Calculated properties

the aqueous conversion of [In(C6H6O7)(H2O)4]⁺ (capped trigonal prismatic, singlet, ligand bound by 1 alcohol OH and 2 carboxyl O, protonated at carboxyl O and coordinated alcohol O) to [In(C6H6O7)(H2O)4]⁺ (octahedral, singlet, ligand bound by 1 alcohol O and 1 carboxyl O, protonated at carboxyl O ×2) (ligand, in any protonation state: citrate) was studied in ωB97M-V/SMD//B3LYP-D4 with 12 explicit outer waters and a learned potential's vibrations (remark: not checked against measurements; unsure by about 10 kJ/mol), where its standard Gibbs energy difference (products − reactants) at 25 °C equals 1.0 kJ/mol.

Within r²SCAN, Cl substituting for Te at the Zn core of a 30° Shockley partial in ZnTe in F4̄3m (Burgers vector 1/6⟨112⟩, line along ⟨110⟩, glide plane (111), core structure: glide set, unreconstructed, one defect per 17.3 Å of line) (remark: this method missed its lab check in Si; includes the potential of a charged line, which depends on the cell) is found to have a dislocation binding energy with the Fermi level at the middle of the band gap, positive if attractive, defect charge +1 in the bulk and -1 at the dislocation core of 0.46 eV, a dislocation binding energy of the defect with charge +1, positive if attractive of -0.09 eV and a dislocation binding energy of the defect with charge -1, positive if attractive of 1.55 eV.

Cleavage through a sheet of Ca on Al sites in the (01-12) plane of Al2O3 in R-3c (corundum-type structure, 2.05 Ca per nm² or 1 per 2 primitive cells of the plane, neutral cell, cut between atomic planes 1.35 Å apart, with O outermost on both sides) was studied in r²SCAN (remark: not checked against measurements; may depend on the slab's thickness), where its change in relaxed work of separation per Ca atom (bulk-to-surface segregation energy, negative if embrittling) equals -3.11 eV, its relative shift of the relaxed separation work from the pure-crystal value equals -26.0 % and its relaxed cleavage energy (sum over both faces) equals 2.91 J/m^2.

Within rev-vdW-DF2, solid Zr2(C7H17N2O)2(OiPr)6 (C7H17N2O has SMILES CN(C)CC([O-])CN(C)C) (molecular crystal, space group C2/c, 4 formula units per primitive cell, an ordered model of a disordered crystal) is found to have an average length of the Zr–O bonds of 2.114 Å, an average length of the Zr–N bonds of 2.530 Å, a ⟨d(Zr–Zr)⟩ for bridged pairs of 3.298 Å, a nearest N–H distance between neighboring molecules of 2.46 Å, a nearest C–H distance between neighboring molecules of 2.70 Å and a closest intermolecular H···H contact of 2.21 Å.

Within HSE06 (partly with r²SCAN force constants) + T-matrix and Boltzmann transport, O-site C in wurtzite ZnO in P6₃mc (off-site C (C_i-vacancy-like), q = +3, spin moment 1 μB per defect, n_def = 1×10²⁰ cm⁻³, carrier scattering not included) (remark: the same calculation in r2SCAN missed its lab check on dopants that give free carriers; the defect's scattering is probably a little low; leaves out scattering by the defect's spin or reorientation; rough, as an atom is too loosely held to be harmonic) is found to have a mean phonon relaxation rate due to defect scattering at 1.5 THz of 140 ns⁻¹, a mean phonon relaxation rate due to defect scattering at 2 THz of 100 ns⁻¹, a mean phonon relaxation rate due to defect scattering at 3 THz of 150 ns⁻¹ and a mean phonon relaxation rate due to defect scattering at 4 THz of 140 ns⁻¹.

An In atom (bonded to 5 O; to 4 O without the defect; 2.84 Å from the defect) at interstitial H (charge -1; as a hydroxyl; nearest metals In at 2.7 Å, In at 2.8 Å, In at 2.9 Å, In at 3.2 Å and In at 3.7 Å) in In₂O₃ with an amorphous structure was studied in LAK on r²SCAN geometries (remark: such values missed their lab check, which had only other elements; a learned potential made the glass; metals trap two of the electrons, and in HSE06 such forms are almost never as stable as charge +1), where its nuclear quadrupole interaction constant C_Q(¹¹⁵In) equals 99 MHz.

The etch step (*Ge)2GeCl2 + Cl(g) → (*Ge)GeCl3 + *Ge• (Cl• breaking the Ge-Ge back bond; once the site has reacted with 1 HCl) on Ge(111) with one H on each top Ge atom (surface unit cell of 1.25 nm²) was studied in r²SCAN+rVV10 (remark: this method missed its lab check on barriers; a barrierless path may exist; its electronic state is in doubt; semilocal DFT tends to lower or remove radicals' barriers; without the halogen atom's spin-orbit coupling), where its relative energy of the transition state, with the separated reactants as zero equals -1.67 eV.

Within r²SCAN+rVV10, the band of the antisymmetric Ti-Cl stretch of Cl bonded to Ru and Ti (one mode per cell) at the reacting site before the step TiCl2* → TiCl* + Cl* (earlier: TiCl4 dissociates at its bond to Cl, then the fragment gives Cl to the face) on clean Ru(0001) surface (1.0 nm² supercell) (remark: not checked against measurements) is found to have a per-cell infrared absorption intensity for light polarized normal to the surface of 0.1 km/mol.

The H interstitial complexed with Hf-site Ba in baddeleyite-type HfO₂ (in the q = -1 charge state) was studied in r²SCAN (remark: such values missed their lab check), where its O 1s binding energy shift relative to defect-free bulk in the initial-state approximation (single atom 1.4 Å from the defect centre) equals 0.87 eV, its O 1s binding energy shift relative to defect-free bulk in the initial-state approximation (single atom 2.1 Å from the defect centre) equals -0.51 eV, its O 1s binding energy shift relative to defect-free bulk in the initial-state approximation (single atom 2.3 Å from the defect centre) equals -0.71 eV, its O 1s binding energy shift relative to defect-free bulk in the initial-state approximation (single atom 2.4 Å from the defect centre) equals -0.60 eV, its O 1s binding energy shift relative to defect-free bulk in the initial-state approximation (single atom 2.5 Å from the defect centre) equals -0.04 eV and its O 1s binding energy shift relative to defect-free bulk in the initial-state approximation (single atom 3.1 Å from the defect centre) equals -0.88 eV.

R-3c α-Ga₂O₃ with 1.56% Nb_Ga (Nb concentration 6.5×10²⁰ cm⁻³) (neutral dopants in a periodic supercell, undoped r2SCAN lattice parameters) was studied in r²SCAN (remark: not checked against measurements), where its average linear lattice strain if the cell were allowed to relax equals 0.180 %, its Δc/c upon cell relaxation equals 0.182 %, its relative linear expansion perpendicular to c expected on cell optimization equals 0.179 %, its lattice strain Δa/a0 normalised by the number of dopant atoms per unit volume equals 2.78 Å3 and its theoretical bandgap shift caused solely by the dopants' lattice strain equals -0.060 eV.

Within rev-vdW-DF2//r²SCAN+rVV10, the reaction N-H* + SiH3(NiPr2) → N-SiH3* + HNiPr2 (first ligand exchange) on amorphous Si3N4 with 4.3 NH2 and 4.3 NH per nm² (1.16 nm² cell) (remark: not checked against measurements; its edge-sharing tetrahedra may be unusually reactive; one patch of a glass that a learned potential made) is found to have an energy of reaction ΔEr (reactants and products both separated) of -0.49 eV, a ΔE_rxn from separated reactants to products still adsorbed on the surface of -0.86 eV and an energy cost of releasing the product molecule from the surface into the gas phase of 0.37 eV.

The substitutional-interstitial Ti-O pair (Ti on the Al site) in AlRu in Pm3̄m (isostructural with CsCl, 108 atomic sites per supercell) was studied in r²SCAN, where its Ti–O distance in the lowest-energy configuration found equals 1.92 Å.

Within TASK on r²SCAN geometries, crystalline InGaZnO₄ (R3m) containing 4.9×10²⁰ cm⁻³ of substitutional W on 4% of the Zn positions (Ga and Zn in separate layers, periodic neutral dopants, undoped r2SCAN lattice, site symmetry 3m, no SOC) (remark: not checked against measurements) is found to have a Fermi level relative to the conduction band minimum of the undoped host at the same electron concentration with a jellium background of 1.061 eV.

Within r²SCAN, an O atom (bonded to 3 In; 2.60 Å from the defect) at interstitial H (charge +1; as a hydroxyl; nearest metals In at 2.7 Å, In at 2.7 Å, In at 2.7 Å, In at 3.2 Å and In at 3.2 Å) in amorphous In-Ga-Zn oxide (In:Ga:Zn = 10:1:1) (remark: such values missed their lab check; a learned potential made the glass; the structure isn't a minimum in HSE06; the sign means little, as η is near 1) is found to have an oxygen-17 quadrupolar coupling C_Q of -4.22 MHz and an electric-field-gradient (EFG) asymmetry η of 0.99.

An O atom (bonded to 3 In and 1 Zn; 2.82 Å from the defect) at an O vacancy (charge 0; the missing O was bonded to 2 In, 1 Ga and 1 Zn; nearest metals In at 1.7 Å, Zn at 1.9 Å, Ga at 2.1 Å, In at 2.7 Å and Zn at 3.7 Å) in amorphous In-Ga-Zn oxide (In:Ga:Zn = 2:1:3) was studied in r²SCAN (remark: such values missed their lab check; a learned potential made the glass), where its oxygen-17 quadrupolar coupling C_Q equals 4.88 MHz and its electric-field-gradient (EFG) asymmetry η equals 0.75.

Within RPBE//r²SCAN+rVV10, the reaction O-GaMe2* + Me2NNH2 → O-GaMe(NHNMe2)* + CH4 (co-reactant's ligand exchange; following O-H* + GaMe3 → O-GaMe2* + CH4; the grafted Ga is bonded to one O and one OH of the surface) on hydroxylated α-cristobalite SiO₂(101) (single silanols, 4.9 OH/nm²) (1.63 nm² surface cell) (remark: not checked against measurements; includes a rearrangement of the surface) is found to have an adsorption energy E_ads of the reactant (negative = exothermic) of -0.55 eV.

An ordered monolayer of the thiol C10H5F17S (R-SH → RS* + ½ H2, R = 1H,1H,2H,2H-perfluorodecyl) on bare Re(0001) surface (packing density 3.05 molecules/nm², 1 per supercell) was studied in BEEF-vdW on rev-vdW-DF2 geometries (remark: this kind of calculation missed its lab check; such changes were mostly too negative), where its work function change upon coating equals -0.12 eV.

Within r²SCAN, an O atom (bonded to 3 Ga; 2.93 Å from the defect) at an O vacancy holding two H (charge 0; as two H on metals; the missing O was bonded to 2 Ga and 1 Zn; nearest metals Ga at 1.7 Å, Ga at 2.9 Å, Ga at 3.1 Å, Zn at 3.6 Å and Ga at 3.7 Å) in amorphous Ga-Zn oxide (Ga:Zn = 1:1) (remark: not checked against measurements; a learned potential made the glass; includes a lasting rearrangement of the glass; with the core hole its sign may differ) is found to have an initial-state contribution to the O 1s binding energy shift from the average over O atoms in the defect-free film of 0.13 eV and an initial-state ΔBE(O 1s) vs. the same atom without the defect of -0.22 eV.

Within G₀W₀@r²SCAN + r²SCAN relaxation energies, As-site Bi in Al₃InAs₄ in P4̄3m (chemically ordered alloy) (remark: not converged with the cell's size; spin-orbit coupling matters here, and is left out; a charge may not be stable; not checked against measurements) is found to have an E(+/0) - E_VBM of -0.07 eV.

Rh on Ti's site in tetragonal SrTiO3 in I4/mcm (net spin 2 μB at charge +1 and 1 μB at charge 0) was studied in r²SCAN (remark: depends on the cell's size; may include a distortion of the host itself; such values missed their lab check), where its free-to-bound emission linewidth at 0 K (electron capture in charge state +1) equals 0.50 eV.

H interstitial in amorphous In-Si-O (In:Si = 5:1) was studied in HISS + transition-state theory with r²SCAN prefactors (remark: a learned potential made the glass; the activation energy is too high, to judge by measurements on In-Ga-Zn oxides), where its sample-to-sample σ of the diffusion activation energy Ea(D), charge +1, temperature range 100–400 °C equals 0.16 eV.

A Ga atom (bonded to 4 O; 2.78 Å from the defect) at interstitial H (charge -1; as a hydroxyl; nearest metals Ga at 2.5 Å, In at 2.6 Å, Ga at 2.8 Å, In at 2.9 Å and Ga at 2.9 Å) in amorphous ternary oxide containing indium and gallium in a mole ratio of 1 to 2 was studied in r²SCAN (remark: such values missed their lab check; a learned potential made the glass; metals trap two of the electrons, and in HSE06 such forms are almost never as stable as charge +1; includes a lasting rearrangement of the glass; the sign means little, as η is near 1), where its ⁷¹Ga quadrupolar coupling constant C_Q equals -11.1 MHz and its electric-field-gradient (EFG) asymmetry η equals 0.92.

Within PBEsol on r²SCAN+rVV10 geometries, a shorted capacitor of polar (Pca21) Hf0.5Zr0.5O2 (001) between Mo(110) electrodes (8 cation planes thick, ordered alloy, bcc Mo strained to fit the film, abrupt single-domain model, polarization counted from cubic fluorite, with Ta in place of all the outermost cations and 1/2 O added for each outermost cation at its top interface) (remark: not checked against measurements; such voltages were far off in lab checks, mostly with the wrong sign) is found to have a top-minus-bottom electron barrier asymmetry at D = 0, expressed as a voltage of 0.23 V.

Within HSE06 ΔSCF on r²SCAN geometries, a Ga atom (with a share of the trapped electrons; neighbours O at 1.87, 1.92 and 1.96 Å; nearest metal In at 3.07 Å; 1.59 Å from the defect) at an O vacancy (charge 0; the missing O was bonded to 2 In and 2 Ga; nearest metals Ga at 1.6 Å, In at 2.0 Å, In at 2.2 Å, Ga at 2.2 Å and Zn at 3.5 Å) in amorphous In-Ga-Zn-O (In:Ga:Zn = 2:3:1) (remark: not checked against measurements; a learned potential made the glass) is found to have a Ga 2p BE shift vs. mean Ga BE of the defect-free film of 0.02 eV.